| Crystal | Symmetry | System | Theory | Remark | Ionisation energy [eV] | experiment |
|---|---|---|---|---|---|---|
| BiSbTe3 | - | two-dimensional (2D) nanosheet | HSE06@PBE | - | 5.3 | - |
| Janus PtSSe | - | two-dimensional (2D) nanosheet, 1 layer thick | optB88-vdW | doubtful | 6.5 | - |
| rocksalt barium selenide | - | (001) surface, 13.1 Å thick | HSE06+D3(BJ) | - | 4.8 | BaSe (cubic, Fm-3m): ionisation energy = 4.7 eV (298 K, photoelectric threshold) |
| tetragonal AlAs2Ga | P-4m2 | (100) surface, 6.1 Å thick | LDA | - | 5.3 | - |
| cubic thallium chloride (TlCl) | Fm-3m | (001) surface, 16.3 Å thick | PBE0@PBE | - | 6.5 | - |
| tetragonal silicon diselenide (SiSe2) | I-42d | (110) surface, 10.0 Å thick | PBE | - | 6.2 | - |
| β-silicon nitride | - | (0001) surface, 5.8 Å thick | LDA | - | 6.5 | - |
| rhombohedral Pb5S4Se | R-3m | (11-20) surface, 6.4 Å thick | PBE | - | 4.3 | - |
| hexagonal SSeSn | P63mc | two-dimensional (2D) nanosheet, 1 layer thick | HSE06@PBE | doubtful | 6.8 | - |
| monoclinic MoSTe | Cm | two-dimensional (2D) nanosheet, number of layers: 2 | HSE06@PBE | doubtful | 4.6 | - |
| monoclinic O5TaV | P21/m | (010) surface, 7.4 Å thick | LDA | - | 6.9 | - |
| orthorhombic AlAs2In2Sb | Imm2 | (010) surface, 6.4 Å thick | PBE | - | 4.5 | - |
| trigonal Si2Sn | P-3m1 | (11-20) surface, 8.3 Å film with H-terminated surfaces | LDA | - | 4.8 | - |
| rhombohedral As2In5P3 | R3m | (11-20) surface, 6.4 Å thick | r2SCAN | - | 5.3 | - |
| rhombohedral InSbSeTe2 | R3m | two-dimensional (2D) nanosheet, number of layers: 3 | PBE+D3(BJ) | doubtful | 5.2 | - |
| BN | - | neutral N-on-B antisite in a sheet, 32-atom cell | SCAN | - | 4.7 | - |
| rhombohedral CGa2S | R3m | (11-20) surface, 10.5 Å thick | r2SCAN | - | 5.2 | - |
| Li2SnF6 | P-31m | (10-10) surface, 17.5 Å film | HSE06 | - | 10.6 | - |
| SO6I2 | C2/c | sheet, 2 layers | r2SCAN+D4 | - | 7.6 | - |
| cubic strontium chloride | - | (110) surface, 12.2 Å thick | r2SCAN | - | 6.4 | - |
| InAl2P3 | I-4m2 | (100) surface, 7.9 Å film | HSE06@PBE | - | 5.9 | - |
| rhombohedral Al2AsSb | R3m | (11-20) surface, 12.6 Å thick | PBE | - | 4.9 | - |
| trigonal Al2CS | P3m1 | (11-20) surface, 8.6 Å thick | PBEsol | - | 4.8 | - |
| orthorhombic cesium strontium bromide (CsSrBr3) | Pnma | (100) surface, 8.4 Å thick | PBEsol | - | 6.6 | - |